DFT results

rhombohedral LiFeHfTiO6 in R3
functional: HSE06+BSE
lowest direct exciton binding energy: 0.858 eV
energy of the first bright exciton: 3.823 eV
refractive index at λ = 589 nm from the Bethe–Salpeter equation: 2.231

monoclinic K2Ag2TiS4 in C2
functional: r2SCAN
ΔHf: -1.04 eV atom⁻¹

tetragonal MnFeCo4Ga2 in P4/mmm
functional: r2SCAN
ΔHf: -0.26 eV atom⁻¹

monoclinic ZnHgSSe in P2/m
functional: PBEsol
optical reflectivity at a wavelength of 589 nm: 32.30 %
index of refraction n for 193 nm light: 1.121
imaginary part of the refractive index at 193 nm: 1.888

Fe6Pt5Ni in Immm, +2% biaxial strain in the (100) plane
functional: EAM (force field)
strain energy Es: 3.475 meV per atom
mean biaxial stress (tension positive): 1.986 GPa

orthorhombic PbZn4S3Se2 in Imm2
functional: PBEsol
average volume per atom: 22.9 A^3/atom

orthorhombic RuCoPtPd in Pmmm
functional: r²SCAN-L
remark: doubtful: it includes the strain energy of another functional's geometry
ΔHf: 0.17 eV atom⁻¹

orthorhombic Zr2Sc4FeAs2 in Amm2
functional: HSE06
electronic DOS in a window of about ±0.2 eV centered on the Fermi energy: 0.862 states/eV per atom

monoclinic Ag3Ga2BiSe6 in C2/m
functional: r2SCAN
ΔHf: -0.34 eV atom⁻¹

tetragonal CsRb2MnO4 in I-42m
functional: TASK
largest local spin magnetic moment μ_spin: 1.902 μB

InRuO3 in Pnma
functional: WC
remark: doubtful: it includes the strain energy of another functional's geometry
ΔHf: -1.20 eV atom⁻¹

rhombohedral Ta2Au2C in R-3m
functional: PBEsol
calculated VBM–CBM gap: 0.00 eV

hexagonal CuCo5Ge3 in P63/mcm
functional: r²SCAN-L
electronic DOS in a window of about ±0.4 eV centered on the Fermi energy: 0.717 states/eV per atom
spin polarization near EF: -18.34 %
largest local spin magnetic moment μ_spin: 1.052 μB

orthorhombic RhNi3Ag2 in Amm2
functional: HSE06
average volume per atom: 14.3 A^3/atom

orthorhombic Y2ScGaN4 in Pmm2
functional: revTPSS
remark: doubtful: it includes the strain energy of another functional's geometry
ΔHf: -1.33 eV atom⁻¹

orthorhombic Ba2SrCaP2O in Cmme
functional: AM05
ΔHf: -1.74 eV atom⁻¹

monoclinic Pb2BiTaO6 in C2/m, (100) plane strained biaxially by -3%, remaining dimensions unchanged
functional: GLLB-SC
calculated VBM–CBM gap: 3.38 eV

rhombohedral Pb3Nb2O8 in R-3m, fixed Ba3Nb2O8 cell
functional: MS2
remark: doubtful
directionally averaged hole effective mass (harmonic mean): 2.997 m_e

Ta3Ti3WIr5 in Cmm2
functional: PBEsol
average volume per atom: 15.3 A^3/atom

orthorhombic MgCd2SSe2 in Imm2
functional: PBEsol
calculated VBM–CBM gap: 1.15 eV

tetragonal WPd3Cu2 in P4/mmm
functional: EAM (force field)
average volume per atom: 14.6 A^3/atom

tetragonal Co5Al4 in I4/mmm
functional: PBEsol
optical reflectivity at a wavelength of 589 nm: 59.52 %
index of refraction n for 589 nm light: 2.352
imaginary part of the refractive index at 589 nm: 3.464
index of refraction n for 193 nm light: 1.199
imaginary part of the refractive index at 193 nm: 2.402

monoclinic Fe2Pt5Ni3 in C2/m, under uniaxial strain of -2% in the [010] direction
functional: MACE-MPA-0 (machine-learned potential)
strain energy Es: 2.153 meV per atom
σ_uniaxial (tensile > 0): -2.508 GPa

Ti2PtAl3 in P63/mmc
functional: MS-B86bl
remark: doubtful
magnetic moment per atom: 0.36 Bohr magnetons per atom

trigonal BaCdAu2As2 in P-3m1
functional: AM05
average volume per atom: 22.7 A^3/atom

rhombohedral BiInAs2 in R3m
functional: r²SCAN+rVV10
average volume per atom: 24.8 A^3/atom

tetragonal LaMnSiN in P4/nmm, FM ordering
functional: LDA
remark: doubtful: it includes the strain energy of another functional's geometry
ΔHf: -1.08 eV atom⁻¹

HfZrTi4Mo2C6 in Pm
functional: PBEsol
magnetic moment per atom: 0.09 Bohr magnetons per atom

Zn5Se4Te in I4/mmm
functional: r2SCAN
calculated VBM–CBM gap: 0.00 eV

hexagonal UReB3 in P63/mmc, (0001) biaxial strain, ε = +3.6%
functional: mBEEF
electronic DOS in a window of about ±0.2 eV centered on the Fermi energy: 0.816 states/eV per atom
strain energy Es: 54.86 meV per atom
mean biaxial stress (tension positive): 20.96 GPa

tetragonal AgCu2AsSe4 in P-42m
functional: r2SCAN
remark: doubtful: it relaxed to a cell whose proportions differ from the given one's by over 8%
average volume per atom: 21.7 A^3/atom

hexagonal Y3Rh2PdIn3 in P-62m
functional: r2SCAN
electronic DOS in a window of about ±0.2 eV centered on the Fermi energy: 0.565 states/eV per atom